According to DFT-r2SCAN, a Mg2O4Si(010) slab [Fddd] (film 11.6 angstroms in thickness) has an IP of 7.59 eV.
At the DFT-HSE06 level, a KNaO2Zn(010) slab [C2/c] (film 9.6 angstroms in thickness) shows an IP of 3.32 eV.
At the SCAN level, a LaLuO3(11-20) slab [P3m1] (film 5.6 angstroms in thickness) shows an IP of 4.17 eV.
At the DFT-HSE06 level, a (0001)-oriented slab of Co2Se3 (roughly 10 angstroms thick) (remark: doubtful: the cell's symmetry or starting geometry may have kept it from a lower structure) shows an IP of 4.86 eV.
According to HISS, an ordered Cd0.75Zn0.25S0.75Se0.25(010) slab [Cm] (film 10.2 angstroms in thickness) has an IP of 6.88 eV.
According to DFT-HSE06, a Br6CdCsY(11-20) slab [P312] (film 10.7 angstroms in thickness) has an IP of 7.60 eV.
At the MS-PBEl level, an AgC2Rb(110) slab [P4/mmm] (film 18.9 angstroms in thickness) shows an IP of 4.89 eV.
At the r2SCAN+rVV10 level, a MnNaO4Rb2(010) slab [P21/m] (film 8.9 angstroms in thickness) shows an IP of 3.94 eV.
According to HLE16, an Al3As3Ga3PSb2(010) slab [Cm] (film 12.3 angstroms in thickness) has an IP of 6.17 eV.
At the rVV10 level, an isolated sheet of I2O2Sr2Zn [I4/mmm] (1 ML) shows an IP of 5.42 eV.
According to DFT-r2SCAN, the (100) surface of matlockite-type BaFCl [P4/nmm] (10.9 Å film) has an IP of 6.32 eV.
At the DFT-PBEsol level, a (110)-oriented slab of S3Ta2 (~11 Å thick, outermost Ta replaced by V) shows an IP of 3.53 eV.